formula & symmetry & case & theory & remark & E − E(P-3m1 order, 10% unlike pairs) [meV per atom] \\
\hline
LuHBrI & P-3m1 & P-3m1 configuration, 15% heteroatomic pairs & optPBE-vdW & doubtful: it includes the strain energy of another functional's geometry & 0.645 \\